1. low-density a-InGaZnO4 (ρ = 5.24 g/cm³), Zn atom (bonded to 3 O; 3.87 Å from the defect) at interstitial H (charge -1; as H on metal; nearest metals Zn at 1.6 Å, Zn at 1.8 Å, Zn at 3.3 Å, Ga at 3.4 Å and Ga at 3.7 Å): r2SCAN meta-GGA (remark: not checked against measurements; a learned potential made the glass; usually not the lowest form at this charge; without the cell's charged background, about 0.2 eV higher per unit of positive charge; with the core hole its sign may differ) Zn 1s binding energy shift without final-state effects, relative to the Zn average in the defect-free film 0.51 eV, defect-induced initial-state shift in the Zn 1s binding energy of the same atom 0.06 eV